{"compound": "gas-phase insertion pathway from InCl₃ + SiHCl to In(SiHCl₂)Cl₂", "method": "collision theory for hard spheres 5 Å across", "remark": "not checked against measurements; no saddle was found, and the real rate may be far lower; may be far slower at low pressure", "log10 of an upper bound on the rate constant in cm³ molecule⁻¹ s⁻¹ (100 °C, high-pressure limit)": -9.5, "log10 of an upper bound on the rate constant in cm³ molecule⁻¹ s⁻¹ (200 °C, high-pressure limit)": -9.5, "log10 of an upper bound on the rate constant in cm³ molecule⁻¹ s⁻¹ (300 °C, high-pressure limit)": -9.4, "log10 of an upper bound on the rate constant in cm³ molecule⁻¹ s⁻¹ (400 °C, high-pressure limit)": -9.4}
{"compound": "hydroxylated α-cristobalite SiO₂(101) (single silanols, 4.9 OH/nm²)", "system": "loss peak (mostly the antisymmetric C-H stretch of CH3 bonded to Si) in the infrared difference spectrum (after less before, reacting groups only, field normal to the surface, 20 cm-1 line width) of the step O-SiMe3* + WF6 → O-WF5* + SiMe3F (earlier: SiMe3(NMe2) binds at O-H and loses NMe2 as HNMe2), cell covering 1.6 square nanometres", "method": "r2SCAN+rVV10", "remark": "not checked against measurements; the product may have lower forms", "infrared intensity lost (per cell, as that of one line of the same height) [km/mol]": 16}
{"compound": "AlH(Me-amd) adsorbed on Al/Cu-terminated η2-CuAl(001) (axes b < c < a)", "system": "Me-amd: N,N'-dimethylacetamidinate", "method": "rev-vdW-DF2", "Al-C bond length within the adsorbate [Å]": 2.52, "C-C bond length within the adsorbate [Å]": 1.52, "Al-H bond length within the adsorbate [Å]": 1.60}
{"compound": "amorphous GeSe", "system": "reaction Ge-Se + H2O → Ge-OH + H-Se of one molecule with one Ge-Se bond, at one 2.47 Å bond picked as typical, with the attacked Ge bonded to 2 Se and 2 Ge, and the leaving Se to 3 Ge at angles of 111° and 116° to the bond, at the transition state", "method": "r2SCAN+rVV10", "remark": "a learned potential made the glass", "imaginary wavenumber with the rest of the glass held still [cm-1]": 601, "distance from the attacked Ge to the leaving Se [Å]": 3.38, "distance from the attacked Ge to the molecule's O [Å]": 1.89, "distance from the molecule's O to the transferred H [Å]": 1.56, "distance from the leaving Se to the transferred H [Å]": 1.54}
{"compound": "Ta substituting for Si at the Σ5 (310)[001] symmetric tilt grain boundary in fluorite CoSi₂", "system": "0.89 nm² per solute atom", "method": "r2SCAN", "remark": "not checked against measurements; the solute relaxes over 1 Å off that site", "segregation energy from a substitutional site in bulk CoSi2 (negative if bound) (most stable site) [eV]": -1.31}
{"compound": "second activated complex formed as HF splits the tungsten–oxygen bond of WO₂(OH)-OWO₂OH (a cluster mimicking WO₃) in aqueous solution", "system": "no further explicit waters, etchant at 1 mol/L, a path on which the metal first binds the new group; at this point: W-O breaks", "method": "B3LYP-D4/C-PCM", "W-O distance (bond to the leaving group) [Å]": 2.909, "magnitude of the imaginary frequency [cm-1]": 62}
{"compound": "protonolysis reaction AlH(CH₃)₂(g) + PH₃(g) → AlH(CH₃)(PH₂)(g) + CH₄(g)", "method": "transition-state theory with Eckart tunneling on r2SCAN-D4//ωB97X-D3(BJ)", "remark": "the same calculation in ωB97M-V missed its lab check on rates", "log10 of the rate constant in cm³ molecule⁻¹ s⁻¹ (100 °C, high-pressure limit)": -21.6, "log10 of the rate constant in cm³ molecule⁻¹ s⁻¹ (200 °C, high-pressure limit)": -19.9, "log10 of the rate constant in cm³ molecule⁻¹ s⁻¹ (300 °C, high-pressure limit)": -18.7, "log10 of the rate constant in cm³ molecule⁻¹ s⁻¹ (400 °C, high-pressure limit)": -17.8}
{"compound": "Ni", "space_group": "Fm-3m", "system": "free-standing (110) slab, 1.84 nm thick,, 15-layer slab", "method": "RPBE on rescaled PBEsol geometries", "largest atomic magnetic moment [μB]": 0.77, "lowest atomic magnetic moment (negative if opposed to the largest) [μB]": 0.63, "net sum of the atomic magnetic moments (per 15-atom cell) [μB]": 10.05}
{"compound": "MoP", "space_group": "P-6m2", "system": "iridium at an interstitial site (Irᵢ)", "method": "r2SCAN", "remark": "not checked against measurements", "solution energy (against bulk Ir) [eV]": 5.53}
{"compound": "4H-SiC", "system": "oxygen–sulfur complex (OC–SC), 4H polytype, charge +1, spin 1/2, on the hexagonal site of C and the hexagonal site of C, about C1 symmetry, nucleus: Si with 1 O at 1.77 Å and 3 C at 1.84 to 1.88 Å, 3.22 Å from the atom with the most spin", "method": "HSE06", "remark": "probably depends on the cell's size; sensitive to the k-mesh; rough, as it's sensitive to the k-mesh; the isotropic part lacks core polarization", "principal ²⁹Si hyperfine value (smallest in size) [MHz]": -52.7, "principal ²⁹Si hyperfine value (middle in size) [MHz]": -53.0, "principal ²⁹Si hyperfine value (largest in size) [MHz]": -56.8}
{"compound": "surface reaction RhCl(CO)₂(ads) + H(ads) → Rh(CO)₂(ads) + HCl(ads) on Rh(211) bearing 11.2 preadsorbed H per nm²", "system": "1.07 nm² of surface per periodic cell", "method": "optB88-vdW//rev-vdW-DF2", "remark": "the same calculation in rev-vdW-DF2 missed its lab check on clean surfaces' barriers; the barrier may be too low, as DFT didn't follow the whole path; DFT didn't follow the whole path", "activation barrier from the separately adsorbed reactants [eV]": 1.34}
{"compound": "amorphous oxide with a metal composition of In:Ga:Zn = 2:1:3", "system": "mean spectrum of 8 random O atoms, pristine structure from quench run 6, 1 eV line broadening, absolute energy scale set by the measured peak of ZnO", "method": "r2SCAN with a full core hole", "remark": "such values missed their lab check; a learned potential made the glass", "onset of the O K-edge absorption (where the cross-section reaches 0.25 Mb) [eV]": 531.82, "centroid of the O K-edge absorption (over 528 to 548 eV) [eV]": 538.39, "peak energy of the O K-edge absorption (1st of 2 peaks) [eV]": 534.2, "peak energy of the O K-edge absorption (2nd of 2 peaks) [eV]": 538.3}
{"compound": "O vacancy with added 2 H near the interface of HfO2/SiO2 on Si(001) (model 2)", "system": "distance from interface 1 0.0 Å, within Si, upper (001) face adjoining SiO₂", "method": "r2SCAN", "remark": "one site in one model; not checked against measurements", "binding energy (positive if bound) relative to 2 separate atoms of interstitial H 6.5 Å into the Si (Fermi level at the VBM of Si) [eV]": 2.36, "binding energy (positive if bound) relative to 2 separate atoms of interstitial H 6.5 Å into the Si (Fermi level at mid-gap of Si) [eV]": 3.12, "binding energy (positive if bound) relative to 2 separate atoms of interstitial H 6.5 Å into the Si (Fermi level at the CBM of Si) [eV]": 2.99}
{"compound": "non-crystalline In-Zn oxide of metal composition In:Zn = 2:1", "system": "O atom (bonded to 1 In and 3 Zn at 1.90 to 2.18 Å), defect-free quenched configuration #4", "method": "LAK on r2SCAN geometries", "remark": "such values missed their lab check; a learned potential made the glass", "quadrupole coupling C_Q of ¹⁷O [MHz]": 1.74}
{"compound": "rhombohedral Bi₂Te₃", "system": "palladium at an interstitial site (Pdᵢ)", "method": "DD-RSH-CAM", "distance from the Pd atom to its nearest neighbour, Te (charge 0) [Å]": 2.66}
{"compound": "the gas-phase dissociation WCl5(NHtBu)⁻ → WCl5 + NHtBu⁻", "method": "ωB97M-V//ωB97X-D3(BJ)", "remark": "not checked against measurements; far from the other functionals", "dissociation energy at 0 K [eV]": 5.24}